First-principles data

| formula | symmetry | case | theory | result | observed |
|---|---|---|---|---|---|
| C15 ZrFe2 | Fd-3m | -1.5% biaxial strain in the (001) plane | r²SCAN | electronic density of states near the Fermi level (within about 0.2 eV) 0.535 states/eV per atom; spin polarization around the Fermi energy -2.52 %; maximum spin magnetic moment on a single atom 2.207 μB | unstrained ZrFe2 (MgCu2 type, Fd-3m): ordered moment 1.56 μB (for Fe) |
| A15 niobium-germanium | - | - | MS2 | electronic density of states near the Fermi level (within about 0.2 eV) 1.405 states/eV per atom | - |
| orthorhombic CrMo6Nb | Cmmm | - | GGA-PBEsol | electronic density of states near the Fermi level (within about 0.2 eV) 0.636 states/eV per atom; Voigt–Reuss–Hill shear modulus 117.9 GPa; Hill-averaged Young's modulus 307.8 GPa; Poisson's ratio (Hill) 0.306; polycrystalline longitudinal sound velocity 6.522 km/s; aggregate shear-wave velocity V_S 3.451 km/s | - |
| tetragonal PdRuSi | P4/nmm | - | AM05 | electronic density of states near the Fermi level (within about 0.2 eV) 0.979 states/eV per atom | - |